Within HSE06, a Sc–N defect pair (Sc_Zr–N_O) in monoclinic zirconium(IV) oxide (No. 14) (charge +1, spin 1/2, on the O site with 3 Zr at a mean 2.09 Å, about C1 symmetry, nucleus: Sc with 6 O at 2.06 to 2.27 Å and 1 N at 2.13 Å, part of the defect, 2.13 Å from the atom with the most spin) (remark: transition-metal guests' couplings missed their lab check) is found to have a principal ⁴⁵Sc hyperfine value (smallest in size) of -4.15 MHz, a principal ⁴⁵Sc hyperfine value (middle in size) of -7.08 MHz, a principal ⁴⁵Sc hyperfine value (largest in size) of -8.97 MHz and a core-polarization part of the isotropic ⁴⁵Sc hyperfine coupling of 1.23 MHz. Within r2SCAN on HSE06 geometries, a Si–B defect pair (Si_C–B_C) in 4H-carborundum (No. 186) (4H polytype, charge 0, spin 1/2, on the quasi-cubic site of C and the quasi-cubic site of C, about C1 symmetry, nucleus: Si with 4 Si at 2.16 to 2.20 Å, part of the defect, 2.95 Å from the atom with the most spin) (remark: the isotropic part lacks core polarization) is found to have an isotropic ²⁹Si hyperfine coupling a of -51.8 MHz and an axial ²⁹Si hyperfine coupling b (A∥ = a + 2b) of -29.1 MHz. Within r2SCAN on r2SCAN+rVV10 geometries, a surface Ni atom (bonded to 6 Si, and to Hf of the adsorbate; 1.4 Å below the adsorbate-free surface's top heavy atom; one of 2 alike) beside intact adsorbed HfI4 on bare NiSi(010), in the setting Pnma, whose b is the shortest axis (coverage 0.89 per nm²) (remark: the thin slab distorts; the surface is metastable, as it has a lower form; partly dissociated, with a bond stretched by over 18%; at best metastable, as a reacted form is lower) is found to have a Bader charge of Ni (ground state) of -0.45 e and a Bader charge of Ni (with the core hole, counting its charge) of -0.06 e. An O atom (neighbours In at 2.06 Å (which has 5 O), In at 2.09 Å (4 O), In at 2.14 Å (6 O); 3.53 Å from the defect) at an O vacancy (charge +2; the missing O was bonded to 3 In; nearest metals In at 2.5 Å, In at 2.6 Å, In at 2.9 Å, Ga at 3.1 Å and In at 3.2 Å) in amorphous In-Ga-O with In:Ga = 3:1 was studied in HSE06 on r2SCAN geometries (remark: such values missed their lab check; a learned potential made the glass; includes a lasting rearrangement of the glass), where its quadrupole coupling C_Q of ¹⁷O equals 5.57 MHz and its field-gradient asymmetry η equals 0.44.